r²SCAN + T-matrix and Boltzmann transport gives lithium incorporated on the carbon sublattice (LiC) in 4H-carborundum (4H polytype, C k site, charge state -1, off-site Li resembling an interstitial-vacancy pair, free-carrier scattering neglected, defect concentration 1×10²⁰ cm⁻³, directionally averaged) (remark: this method missed its lab check on dopants that give free carriers; the defect's scattering is probably a little low) a loss of lattice thermal conductivity (LTC) at 300 K of 53 % and a Δ(1/κ) at 300 K of 2.7 m K/kW.

rev-vdW-DF2 gives atomic H adsorbed on Co/Si-terminated CoSi(100) precovered with 14.1 Si per nm² (1.56 nm² cell) a nearest-neighbour H_ads–Si_surf distance of 1.51 Å.

r²SCAN-D4//ωB97X-D3(BJ) predicts that the gas-phase dissociative electron attachment e⁻ + LaCl2(SMe) → LaCl(SMe) + Cl⁻ (remark: not checked against measurements) has a thermochemical threshold at 0 K of 1.74 eV.

DFT (r2SCAN) gives an O atom (neighbours In at 2.10 Å (which has 5 O), In at 2.12 Å (6 O), In at 2.26 Å (6 O), In at 2.28 Å (5 O); 3.62 Å from the defect) at interstitial H (charge -1; as H on metal; nearest metals Zn at 1.7 Å, In at 2.1 Å, Ga at 2.2 Å, In at 3.2 Å and In at 3.7 Å) in amorphous multicomponent oxide with In, Ga and Zn cations in a mole ratio of 4:1:1 (remark: not checked against measurements; a learned potential made the glass; usually not the lowest form at this charge; includes a lasting rearrangement of the glass; without the cell's charged background, about 0.2 eV higher per unit of positive charge; with the core hole its sign may differ) an initial-state contribution to the O 1s binding energy shift from the average over O atoms in the defect-free film of 0.11 eV and an O 1s BE shift (initial state only, same atom, defective minus pristine) of 0.81 eV.